DFT results

Q: What does r2SCAN+SOC give for Al2InP2Sb (No. 156)?
A: The average volume per atom is 24.8 Å³ per atom.

Task: estimate the GAM result for SnAlBa2As (No. 11).
Answer: average volume per atom 38.4 Å³ per atom